First-principles data

- SrNiCuGa (space group R3m): PBEsol+DMFT highest long-lived on-site d-electron moment in the paramagnetic (PM) phase 0.060 μ_B, largest unscreened (instantaneous) d-shell local moment 0.940 μ_B, mass enhancement factor 1.137
- NiIn4 (space group Pm-3m): PBEsol+DMFT highest long-lived on-site d-electron moment in the paramagnetic (PM) phase 0.051 μ_B, largest unscreened (instantaneous) d-shell local moment 0.937 μ_B, mass enhancement factor 1.059
- V4AuSnC2 (space group P-6m2): PBEsol+DMFT highest long-lived on-site d-electron moment in the paramagnetic (PM) phase 0.171 μ_B, largest unscreened (instantaneous) d-shell local moment 1.825 μ_B, mass enhancement factor 1.209
- Ta2NbCN2 (space group Pm): PBEsol+DMFT highest long-lived on-site d-electron moment in the paramagnetic (PM) phase 0.066 μ_B, largest unscreened (instantaneous) d-shell local moment 1.607 μ_B, mass enhancement factor 1.020
- IrRhCdAl (space group F-43m): PBEsol+DMFT highest long-lived on-site d-electron moment in the paramagnetic (PM) phase 0.043 μ_B, largest unscreened (instantaneous) d-shell local moment 1.114 μ_B, mass enhancement factor 1.060
- ZrVB4 (space group Immm): PBEsol+DMFT highest long-lived on-site d-electron moment in the paramagnetic (PM) phase 0.278 μ_B, largest unscreened (instantaneous) d-shell local moment 1.810 μ_B, mass enhancement factor 1.240
- MnAu4 (space group I4/m), on the lattice of TiAu4: PBEsol+DMFT highest long-lived on-site d-electron moment in the paramagnetic (PM) phase 3.932 μ_B, largest unscreened (instantaneous) d-shell local moment 4.014 μ_B
- ScNiGe (space group P63mc): PBEsol+DMFT highest long-lived on-site d-electron moment in the paramagnetic (PM) phase 0.096 μ_B, largest unscreened (instantaneous) d-shell local moment 1.013 μ_B, mass enhancement factor 1.184
- MgNb2O5 (space group Cmcm): PBEsol+DMFT highest long-lived on-site d-electron moment in the paramagnetic (PM) phase 0.070 μ_B, largest unscreened (instantaneous) d-shell local moment 1.449 μ_B
- Cs2AgRhH6 (space group P-3m1): PBEsol+DMFT highest long-lived on-site d-electron moment in the paramagnetic (PM) phase 0.048 μ_B, largest unscreened (instantaneous) d-shell local moment 1.067 μ_B
- CoNi2Al3 (space group P-3m1): PBEsol+DMFT highest long-lived on-site d-electron moment in the paramagnetic (PM) phase 0.312 μ_B, largest unscreened (instantaneous) d-shell local moment 1.333 μ_B, mass enhancement factor 1.403
- Ca2HfVN4 (space group P2/m), on the lattice of Ca2HfTaN4: PBEsol+DMFT highest long-lived on-site d-electron moment in the paramagnetic (PM) phase 0.702 μ_B, largest unscreened (instantaneous) d-shell local moment 1.724 μ_B, mass enhancement factor 1.734
- LaCoSi (space group I41md): PBEsol+DMFT highest long-lived on-site d-electron moment in the paramagnetic (PM) phase 0.262 μ_B, largest unscreened (instantaneous) d-shell local moment 1.460 μ_B, mass enhancement factor 1.361
- Ca2Ni3Au (space group R-3m): PBEsol+DMFT highest long-lived on-site d-electron moment in the paramagnetic (PM) phase 0.127 μ_B, largest unscreened (instantaneous) d-shell local moment 0.943 μ_B, mass enhancement factor 1.488
- HfFeIrZn (space group F-43m), keeping the TiFeIrZn lattice: PBEsol+DMFT highest long-lived on-site d-electron moment in the paramagnetic (PM) phase 0.814 μ_B, largest unscreened (instantaneous) d-shell local moment 1.828 μ_B, mass enhancement factor 1.652
- Co3PtN (space group Pm-3m), (001) plane strained biaxially by +2%, remaining dimensions unchanged: PBEsol+DMFT highest long-lived on-site d-electron moment in the paramagnetic (PM) phase 1.033 μ_B, largest unscreened (instantaneous) d-shell local moment 1.697 μ_B, mass enhancement factor 2.733
- MnNiIrSn (space group Pmmm): PBEsol+DMFT highest long-lived on-site d-electron moment in the paramagnetic (PM) phase 3.538 μ_B, largest unscreened (instantaneous) d-shell local moment 3.688 μ_B
- MnP-type VS, [001], [100] shear strain component = +0.75%: PBEsol+DMFT highest long-lived on-site d-electron moment in the paramagnetic (PM) phase 0.406 μ_B, largest unscreened (instantaneous) d-shell local moment 1.882 μ_B, mass enhancement factor 1.480
- NiC2N2SeS (space group Cm): PBEsol+DMFT highest long-lived on-site d-electron moment in the paramagnetic (PM) phase 1.751 μ_B, largest unscreened (instantaneous) d-shell local moment 1.836 μ_B
- Ta3V2 (space group I4/mmm): PBEsol+DMFT highest long-lived on-site d-electron moment in the paramagnetic (PM) phase 0.483 μ_B, largest unscreened (instantaneous) d-shell local moment 1.904 μ_B, mass enhancement factor 1.260
- YRu2P2 (space group I4/mmm): PBEsol+DMFT highest long-lived on-site d-electron moment in the paramagnetic (PM) phase 0.010 μ_B, largest unscreened (instantaneous) d-shell local moment 1.441 μ_B, mass enhancement factor 1.072
- D022 VAl3 (space group I4/mmm), biaxially strained by +1% in the (110) plane: PBEsol+DMFT highest long-lived on-site d-electron moment in the paramagnetic (PM) phase 0.189 μ_B, largest unscreened (instantaneous) d-shell local moment 1.854 μ_B, mass enhancement factor 1.268
- Mn3FeNi2 (space group P4/mmm): PBEsol+DMFT highest long-lived on-site d-electron moment in the paramagnetic (PM) phase 3.499 μ_B, largest unscreened (instantaneous) d-shell local moment 3.662 μ_B
- MoN2F4 (space group P-1), uniaxial [100] strain of +1.6%: PBEsol+DMFT highest long-lived on-site d-electron moment in the paramagnetic (PM) phase 1.885 μ_B, largest unscreened (instantaneous) d-shell local moment 2.110 μ_B
- TiTa2V3N6 (space group P3m1), keeping the TiTa2Nb3N6 lattice: PBEsol+DMFT highest long-lived on-site d-electron moment in the paramagnetic (PM) phase 0.252 μ_B, largest unscreened (instantaneous) d-shell local moment 1.716 μ_B, mass enhancement factor 1.269
- Mn3HgS3Te (space group Pmm2), keeping the Mg3HgS3Te lattice: PBEsol+DMFT highest long-lived on-site d-electron moment in the paramagnetic (PM) phase 4.809 μ_B, largest unscreened (instantaneous) d-shell local moment 4.828 μ_B
- HfNb (space group Fd-3m): PBEsol+DMFT highest long-lived on-site d-electron moment in the paramagnetic (PM) phase 0.169 μ_B, largest unscreened (instantaneous) d-shell local moment 1.761 μ_B, mass enhancement factor 1.068
- CuMn2InS4 (space group I-42m), keeping the CuMn2InSe4 lattice: PBEsol+DMFT highest long-lived on-site d-electron moment in the paramagnetic (PM) phase 4.837 μ_B, largest unscreened (instantaneous) d-shell local moment 4.854 μ_B
- TiIrAl4 (space group Cmmm): PBEsol+DMFT highest long-lived on-site d-electron moment in the paramagnetic (PM) phase 0.314 μ_B, largest unscreened (instantaneous) d-shell local moment 1.651 μ_B, mass enhancement factor 1.179
- Na2PdO3 (space group C2/m): PBEsol+DMFT highest long-lived on-site d-electron moment in the paramagnetic (PM) phase 0.030 μ_B, largest unscreened (instantaneous) d-shell local moment 1.111 μ_B
- CaRhN (space group P4/mmm): PBEsol+DMFT highest long-lived on-site d-electron moment in the paramagnetic (PM) phase 0.085 μ_B, largest unscreened (instantaneous) d-shell local moment 1.229 μ_B, mass enhancement factor 1.117
- LiRhSe2 (space group P-3m1): PBEsol+DMFT highest long-lived on-site d-electron moment in the paramagnetic (PM) phase 0.041 μ_B, largest unscreened (instantaneous) d-shell local moment 1.168 μ_B